DFT results

non-crystalline In–Ga–Zn oxide with [In]:[Ga]:[Zn] = 3:1:1, O atom (bonded to 3 In and 1 Zn; 3.63 Å from the defect) at interstitial H (charge -1; as a hydroxyl; nearest metals In at 2.5 Å, Zn at 2.7 Å, In at 2.7 Å, In at 2.8 Å and Zn at 3.1 Å); LAK on r2SCAN geometries (remark: such values missed their lab check; a learned potential made the glass; it may ionize in a larger cell; metals trap two of the electrons, and in HSE06 such forms are almost never as stable as charge +1); quadrupole coupling C_Q of ¹⁷O: 1.83 MHz
non-crystalline In–Ga–Zn oxide with [In]:[Ga]:[Zn] = 1:1:2, O atom (bonded to 2 Ga and 1 Zn; 2.99 Å from the defect) at an O vacancy holding one H (charge +1; as H on metal; the missing O was bonded to 2 Ga and 1 Zn; nearest metals Ga at 1.8 Å, Ga at 2.1 Å, Ga at 3.2 Å, Zn at 3.4 Å and Zn at 3.4 Å); LAK on r2SCAN geometries (remark: such values missed their lab check; a learned potential made the glass; includes a lasting rearrangement of the glass); quadrupole coupling C_Q of ¹⁷O: 4.68 MHz
reduced-density amorphous InGaZnO4 (ρ = 4.75 g cm⁻³), O atom (bonded to 3 Ga; 3.49 Å from the defect) at interstitial H (charge +1; as a hydroxyl; nearest metals Ga at 2.5 Å, In at 2.8 Å, In at 2.9 Å, In at 3.0 Å and In at 3.0 Å); LAK on r2SCAN geometries (remark: such values missed their lab check; a learned potential made the glass; includes a lasting rearrangement of the glass); quadrupole coupling C_Q of ¹⁷O: 4.16 MHz
amorphous In-Ga-Zn oxide (In:Ga:Zn = 1:4:1), O atom (bonded to 2 Ga and 2 Zn; 2.98 Å from the defect) at an O vacancy holding one H (charge +1; as H on metal; the missing O was bonded to 3 Ga; nearest metals Ga at 1.8 Å, Ga at 2.0 Å, Ga at 2.2 Å, Ga at 3.1 Å and Zn at 3.1 Å); HSE06 on r2SCAN geometries (remark: such values missed their lab check; a learned potential made the glass); quadrupole coupling C_Q of ¹⁷O: -3.42 MHz
non-crystalline In–Ga–Zn oxide with [In]:[Ga]:[Zn] = 1:3:2, O atom (bonded to 1 In, 1 Ga and 1 Zn; 3.39 Å from the defect) at an O vacancy (charge 0; the missing O was bonded to 2 In, 1 Ga and 1 Zn; nearest metals In at 1.4 Å, Ga at 1.6 Å, In at 2.5 Å, Zn at 2.6 Å and Ga at 3.7 Å); r2SCAN (remark: such values missed their lab check; a learned potential made the glass); quadrupole coupling C_Q of ¹⁷O: 4.90 MHz; field-gradient asymmetry η: 0.37
non-crystalline In–Ga–Zn oxide with [In]:[Ga]:[Zn] = 10:1:1, O atom (bonded to 2 In and 1 Zn at 1.90 to 2.12 Å), melt-quench model no. 1, without defects; LAK on r2SCAN geometries (remark: such values missed their lab check; a learned potential made the glass); quadrupole coupling C_Q of ¹⁷O: -3.72 MHz
non-crystalline In–Ga–Zn oxide with [In]:[Ga]:[Zn] = 3:1:2, O atom (bonded to 2 In and 1 Ga; 2.78 Å from the defect) at an O vacancy (charge +2; the missing O was bonded to 4 In; nearest metals In at 2.0 Å, In at 2.3 Å, In at 2.4 Å, In at 2.4 Å and Ga at 3.3 Å); HSE06 on r2SCAN geometries (remark: such values missed their lab check; a learned potential made the glass; includes a lasting rearrangement of the glass); quadrupole coupling C_Q of ¹⁷O: 5.43 MHz
amorphous In-Zn-O with In:Zn = 2:1, O atom (bonded to 2 In and 2 Zn; 3.70 Å from the defect) at interstitial H (charge -1; as a hydroxyl; nearest metals Zn at 2.3 Å, Zn at 2.5 Å, In at 2.7 Å, In at 2.9 Å and In at 2.9 Å); LAK on r2SCAN geometries (remark: such values missed their lab check; a learned potential made the glass; it may ionize in a larger cell; metals trap two of the electrons, and in HSE06 such forms are almost never as stable as charge +1; includes a lasting rearrangement of the glass); quadrupole coupling C_Q of ¹⁷O: 1.80 MHz
amorphous Ga-Zn oxide (Ga:Zn = 1:1), O atom (bonded to 1 Ga and 2 Zn; 3.45 Å from the defect) at an O vacancy (charge +2; the missing O was bonded to 1 Ga and 3 Zn; nearest metals Ga at 2.5 Å, Zn at 2.6 Å, Zn at 2.7 Å, Zn at 2.8 Å and Ga at 3.6 Å); LAK on r2SCAN geometries (remark: such values missed their lab check; a learned potential made the glass; includes a lasting rearrangement of the glass; the sign means little, as η is near 1); quadrupole coupling C_Q of ¹⁷O: -3.58 MHz
amorphous In-Zn-O with In:Zn = 5:1, O atom (bonded to 3 In and 1 Zn; 2.90 Å from the defect) at interstitial H (charge -1; as a hydroxyl; nearest metals Zn at 2.4 Å, Zn at 2.5 Å, In at 2.7 Å, In at 2.7 Å and In at 3.5 Å); LAK on r2SCAN geometries (remark: such values missed their lab check; a learned potential made the glass; it may ionize in a larger cell; metals trap two of the electrons, and in HSE06 such forms are almost never as stable as charge +1; includes a lasting rearrangement of the glass); quadrupole coupling C_Q of ¹⁷O: -1.43 MHz
amorphous In-Ga-Zn oxide (In:Ga:Zn = 4:1:1), O atom (bonded to 4 In at 2.08 to 2.31 Å), defect-free, quenched sample 2; r2SCAN with semicore states (remark: such values missed their lab check; a learned potential made the glass); quadrupole coupling C_Q of ¹⁷O: -1.76 MHz
amorphous In-Ga-O with In:Ga = 1:1, O atom (bonded to 3 In and 1 Ga at 1.86 to 2.23 Å), melt-quench model no. 4, without defects; HSE06 on r2SCAN geometries (remark: such values missed their lab check; a learned potential made the glass); quadrupole coupling C_Q of ¹⁷O: 2.16 MHz
amorphous In-Ga-O with In:Ga = 3:1, O atom (bonded to 3 In and 1 Ga at 1.95 to 2.51 Å), melt-quench model no. 4, without defects; HSE06 on r2SCAN geometries (remark: such values missed their lab check; a learned potential made the glass); quadrupole coupling C_Q of ¹⁷O: 3.94 MHz
non-crystalline In–Ga–Zn oxide with [In]:[Ga]:[Zn] = 5:1:3, O atom (bonded to 3 In and 1 Zn; 2.86 Å from the defect) at an O vacancy (charge +2; the missing O was bonded to 3 In and 1 Zn; nearest metals Zn at 2.1 Å, In at 2.5 Å, In at 2.8 Å, In at 2.9 Å and Zn at 3.2 Å); r2SCAN (remark: such values missed their lab check; a learned potential made the glass; includes a lasting rearrangement of the glass); quadrupole coupling C_Q of ¹⁷O: 1.19 MHz; field-gradient asymmetry η: 0.66
non-crystalline In–Ga–Zn oxide with [In]:[Ga]:[Zn] = 2:1:1, O atom (bonded to 2 In and 2 Zn; 3.80 Å from the defect) at an O vacancy holding two H (charge +2; as one H on metal and a hydroxyl; the missing O was bonded to 2 In and 2 Zn; nearest metals Zn at 1.9 Å, In at 2.2 Å, In at 2.2 Å, Zn at 2.6 Å and Zn at 3.5 Å); r2SCAN (remark: such values missed their lab check; a learned potential made the glass); quadrupole coupling C_Q of ¹⁷O: 2.92 MHz; field-gradient asymmetry η: 0.35
non-crystalline In–Ga–Zn oxide with [In]:[Ga]:[Zn] = 1:2:1, O atom (bonded to 1 In, 1 Ga and 1 Zn; 3.64 Å from the defect) at an O vacancy holding one H (charge -1; as H on metal; the missing O was bonded to 1 In and 2 Ga; nearest metals In at 1.6 Å, Ga at 1.7 Å, Ga at 2.0 Å, Zn at 3.4 Å and In at 3.8 Å); HSE06 on r2SCAN geometries (remark: such values missed their lab check; a learned potential made the glass; metals trap two of the electrons, and in HSE06 such forms are almost never as stable as charge +1); quadrupole coupling C_Q of ¹⁷O: -4.00 MHz
am-Ga2O3, O atom (bonded to 3 Ga; 2.56 Å from the defect) at interstitial H (charge -1; as a hydroxyl; nearest metals Ga at 2.0 Å, Ga at 2.5 Å, Ga at 2.5 Å, Ga at 3.1 Å and Ga at 3.7 Å); HSE06 on r2SCAN geometries (remark: such values missed their lab check; a learned potential made the glass; metals trap two of the electrons, and in HSE06 such forms are almost never as stable as charge +1); quadrupole coupling C_Q of ¹⁷O: 5.58 MHz
amorphous In-Ga-Zn oxide (In:Ga:Zn = 1:3:6), O atom (bonded to 1 In, 1 Ga and 1 Zn at 1.87 to 2.12 Å), defect-free, quenched sample 1; HSE06 on r2SCAN geometries (remark: such values missed their lab check; a learned potential made the glass); quadrupole coupling C_Q of ¹⁷O: 4.72 MHz
non-crystalline In–Ga–Zn oxide with [In]:[Ga]:[Zn] = 5:1:6, O atom (bonded to 1 In, 1 Ga and 2 Zn; 3.20 Å from the defect) at an O vacancy holding two H (charge 0; as two H on metals; the missing O was bonded to 1 In and 3 Zn; nearest metals Zn at 1.9 Å, Zn at 1.9 Å, In at 2.1 Å, Zn at 2.2 Å and In at 3.6 Å); HSE06 on r2SCAN geometries (remark: such values missed their lab check; a learned potential made the glass); quadrupole coupling C_Q of ¹⁷O: -3.66 MHz
non-crystalline In–Ga–Zn oxide with [In]:[Ga]:[Zn] = 3:2:1, O atom (bonded to 1 In, 1 Ga and 1 Zn; 2.90 Å from the defect) at an O vacancy holding one H (charge +1; as H on metal; the missing O was bonded to 2 In and 2 Ga; nearest metals Ga at 2.1 Å, In at 2.2 Å, In at 2.2 Å, Ga at 2.4 Å and In at 3.5 Å); HSE06 on r2SCAN geometries (remark: such values missed their lab check; a learned potential made the glass); quadrupole coupling C_Q of ¹⁷O: 4.79 MHz
amorphous In-Ga oxide (In:Ga = 1:5), O atom (bonded to 1 In and 2 Ga; 3.21 Å from the defect) at an O vacancy (charge +2; the missing O was bonded to 1 In and 2 Ga; nearest metals Ga at 2.0 Å, In at 2.4 Å, Ga at 2.5 Å, Ga at 3.4 Å and Ga at 3.7 Å); r2SCAN (remark: such values missed their lab check; a learned potential made the glass; the structure isn't a minimum in HSE06; includes a lasting rearrangement of the glass); quadrupole coupling C_Q of ¹⁷O: 3.30 MHz; field-gradient asymmetry η: 0.54
amorphous In-Zn-O with In:Zn = 1:2, O atom (bonded to 2 In and 2 Zn; 3.37 Å from the defect) at an O vacancy (charge 0; the missing O was bonded to 2 In and 2 Zn; nearest metals In at 1.5 Å, Zn at 1.9 Å, In at 2.6 Å, Zn at 3.0 Å and Zn at 3.0 Å); HSE06 on r2SCAN geometries (remark: such values missed their lab check; a learned potential made the glass); quadrupole coupling C_Q of ¹⁷O: 2.48 MHz
amorphous Ga-Zn-O with Ga:Zn = 2:1, O atom (bonded to 2 Ga and 2 Zn at 1.86 to 2.13 Å), melt-quench model no. 1, without defects; HSE06 on r2SCAN geometries (remark: such values missed their lab check; a learned potential made the glass); quadrupole coupling C_Q of ¹⁷O: -1.93 MHz
non-crystalline In–Ga–Zn oxide with [In]:[Ga]:[Zn] = 4:2:3, O atom (bonded to 1 In, 2 Ga and 1 Zn; 2.81 Å from the defect) at an O vacancy holding two H (charge +2; as one H on metal and a hydroxyl; the missing O was bonded to 1 In, 1 Ga and 2 Zn; nearest metals Ga at 1.8 Å, Zn at 2.1 Å, In at 2.5 Å, Zn at 2.9 Å and Zn at 3.5 Å); HSE06 on r2SCAN geometries (remark: such values missed their lab check; a learned potential made the glass); quadrupole coupling C_Q of ¹⁷O: 4.46 MHz